DFT results

According to BSE on r²SCAN, rhombohedral trifluoramine oxide (space group R3m) has a F K-edge linear dichroism of 3.22 Mb and an E<sub>CBM</sub> − E<sub>peak</sub> for the first F K-edge XANES peak (BSE) of 7.5 eV.